{"formula": "iridium ruthenium oxide IrRuO3", "sg": "Pm-3m", "xc": "r2SCAN+SOC", "remark": "doubtful", "magnetic moment [μB/atom]": 0.48}
{"formula": "C14H26NiO6", "sg": "P-1", "xc": "PBEsol+SOC", "magnetic moment [μB/atom]": 0.04}
{"formula": "Zr-Mn-Pd compound ZrMn2Pd9", "sg": "P4/mmm", "case": "+2.4% uniaxial strain along [100]", "xc": "PBEsol+SOC", "magnetic moment [μB/atom]": 0.70}
{"formula": "gadolinium manganese silicide GdMn2Si2", "sg": "I4/mmm", "case": "-0.8% biaxial strain in the (001) plane", "xc": "PBEsol+SOC", "magnetic moment [μB/atom]": 2.05, "experiment": "unstrained GdMn2Si2 (ThCr2Si2 type, I4/mmm): saturation moment per atom 0.874 μB (powder, 4.2 K, at 20 kOe, Faraday method)"}